DFT results

[r2SCAN] MgN6 (Fddd): static dielectric constant ε_0 = 4.4
[PBEsol] tetragonal Al₅PAs₄ (I4̄m2): static dielectric constant ε_0 = 11.3
[r2SCAN] monoclinic NaAuBaSe₂ (P2/c), on the lattice of NaAuPbSe2: static dielectric constant ε_0 = 9.7
[r2SCAN] CsAlF4 (P4/mmm): static dielectric constant ε_0 = 6.4
[PBEsol] rhombohedral In₃AlP₄ (R3m), +1.5% shear strain between [11-20] and [0001] (remark: doubtful): static dielectric constant ε_0 = 13.0
[PBEsol] cubic perovskite strontium metasilicate, at 10 GPa: static dielectric constant ε_0 = 16.0; vs measured: SrSiO3 (C2/c) at ambient pressure: static permittivity 7 (approximate value)
[r2SCAN] monoclinic lithium hafnate (C2/m): static dielectric constant ε_0 = 24.0
[r2SCAN] monoclinic Li₃Tl₂Br₅ (C2/m), -0.5% biaxial strain in the (001) plane: static dielectric constant ε_0 = 14.6
[r2SCAN] tetragonal AlGaSe₅ (I4̄), at 1 GPa: static dielectric constant ε_0 = 22.2
[PBEsol] Cu2GaBTe4 (I-4), +0.5% uniaxial strain along [100] (remark: doubtful): static dielectric constant ε_0 = 14.4
[PBEsol] LiCdPS4 (I-4): static dielectric constant ε_0 = 8.4
[PBEsol] BeCdZn2Se4 (Cm): static dielectric constant ε_0 = 10.2
[r²SCAN+D3(BJ)] TiGeSi2O8 (Immm), +1.6% biaxial strain in the (001) plane: static dielectric constant ε_0 = 21.8
[PBEsol] monoclinic AgInGeTe₂S₂ (C2) (remark: doubtful): static dielectric constant ε_0 = 13.0
[r2SCAN] orthorhombic SrCaPd₂O₆ (Amm2) (remark: doubtful): static dielectric constant ε_0 = 15.2
[r2SCAN] monoclinic NaSr₂AcTe₂Se₂ (P2/m), +3% uniaxial strain along [010]: static dielectric constant ε_0 = 14.5
[r2SCAN] orthorhombic BaZnTe₂O₇ (Ama2), at 7.5 GPa: static dielectric constant ε_0 = 13.1
[PBEsol] α-PbO2-type tin dioxide (Pbcn), +0.8% biaxial strain in the (001) plane (remark: doubtful): static dielectric constant ε_0 = 13.2; vs measured: unstrained SnO2 (P42/mnm): static permittivity 9 (ceramic)
[r2SCAN] BaCu2GeS4 (P3121), +1.6% biaxial strain in the (0001) plane, other dimensions held: static dielectric constant ε_0 = 10.8
[LDA] SrAg2Te2 (P-3m1) (remark: doubtful): static dielectric constant ε_0 = 14.5
[r²SCAN+D3(BJ)-ATM] orthorhombic NaPtPS₂O₂ (Ima2): static dielectric constant ε_0 = 6.1
[PBEsol] YS2 (C2/m): static dielectric constant ε_0 = 12.0
[PBEsol] Sc2AlGaW2O12 (P-3): static dielectric constant ε_0 = 31.1
[r2SCAN] tetragonal beryllium telluride (P4₂/mnm): static dielectric constant ε_0 = 7.9
[r2SCAN] MgZnGeS4 (I-4), +1.2% uniaxial strain along [110]: static dielectric constant ε_0 = 7.9
[r²SCAN+D3(BJ)] tetragonal strontium thioaluminate (I422): static dielectric constant ε_0 = 8.5
[PBEsol] monoclinic TaNO (C2/m), +2.4% biaxial strain in the (100) plane: static dielectric constant ε_0 = 46.5
[LDA] cubic Cs₂NaGaH₆ (Fm3̄m), on the lattice of Cs2NaInH6 (remark: doubtful): static dielectric constant ε_0 = 12.8
[PBEsol] rhombohedral zinc hexafluorozirconate (R3̄), +1.6% uniaxial strain along [0001], other dimensions held: static dielectric constant ε_0 = 7.2
[PBEsol] SrSiF6 (R-3) (remark: doubtful: it relaxed to a cell whose proportions differ from the given one's by over 8%): static dielectric constant ε_0 = 4.7
[PBEsol] 27R-silicon carbide, +0.8% biaxial strain in the (0001) plane: static dielectric constant ε_0 = 10.7; vs measured: unstrained SiC (4H, P63mc): static permittivity 10.1 (298 K)
[PBEsol] half-Heusler HfPtGe (remark: doubtful): static dielectric constant ε_0 = 20.3